ZnInGaO4 (R3m), Gd substituting for Ga, ordered structure, neutral charge state, defect concentration 1×10²⁰ cm⁻³; PBEsol (partly with r2SCAN force constants) + T-matrix and Boltzmann transport (remark: the same calculation in r2SCAN missed its lab check; the real, disordered material conducts heat much less well); avg. phonon-defect scattering rate (ΔM only, f = 0.5 THz): 0.010 ns⁻¹; avg. phonon-defect scattering rate (ΔM only, f = 1 THz): 0.19 ns⁻¹; avg. phonon-defect scattering rate (ΔM only, f = 1.5 THz): 1.2 ns⁻¹; avg. phonon-defect scattering rate (ΔM only, f = 2 THz): 4.0 ns⁻¹; avg. phonon-defect scattering rate (ΔM only, f = 3 THz): 12 ns⁻¹; avg. phonon-defect scattering rate (ΔM only, f = 4 THz): 38 ns⁻¹